Calculated properties

Cd3In2GeO8 in Cm, #8, at the lattice parameters of Cd3In2SiO8
functional: HSE06@PBE
calculated band-gap energy: 1.51 eV

AlB2Sb2P in P3m1, #156
functional: PW91
calculated band-gap energy: 0.00 eV

Sn2PtS4Se2 in P3m1, #156, under 4 GPa
functional: PBE+D3(BJ)
calculated band-gap energy: 0.00 eV

SnSi3C2Ge2 in P3m1, #156
functional: rev-vdW-DF2
calculated band-gap energy: 0.00 eV